DFT results

Q: What does r2SCAN+U give for MnVO4 (space group Imma)?
A: The B0 is 129 GPa.